Ir2RhAl3 [Cmmm] (-1% biaxial strain in the (001) plane) was studied in r2SCAN (remark: without LO-TO splitting), where its top zone-centre optical mode equals 373 cm-1.
La2AgIn3 [P3m1] (at 3 GPa) was studied in AM05, where its V/N equals 25.6 A^3/atom.
Within SOGGA11, B2PAs [P-4m2, no. 115] (under 4 GPa) (remark: doubtful) is found to have a static dielectric constant κ of 10.2.
BiTlSe3 [R3m, no. 160] was studied in rVV10, where its elastic constant C11 equals 62.72 GPa, its elastic constant C12 equals 39.20 GPa, its elastic constant C13 equals 28.39 GPa, its elastic constant C33 equals 42.94 GPa and its elastic constant C44 equals 0.21 GPa.
Within r2SCAN, BaCuAs [P-6m2, no. 187] is found to have a formation energy of -0.91 eV atom⁻¹.
Within BEEF-vdW, Sc3HfSn2N2 [P3m1] is found to have a V/N of 17.1 A^3/atom.
Al3GaTe4 [Pm-3m, no. 221] was studied in PET-MAD-S 1.6 (machine-learned potential), where its Voigt–Reuss–Hill shear modulus equals 35.98 GPa, its E_Hill equals 90.02 GPa, its highest zone-center phonon frequency of the computed cell equals 177.3 cm-1, its E_mix (ref. GaTe and AlTe, both Fm-3m) equals -6.035 meV per atom, its Poisson's ratio (Hill) equals 0.251 and its longitudinal sound velocity v_l (polycrystalline) equals 4.409 km s⁻¹.
Within PBEsol, FrRbSe4 [C2/m, no. 12] is found to have an electronic DOS in a window of about ±0.4 eV centered on the Fermi energy of 0.433 states/eV per atom.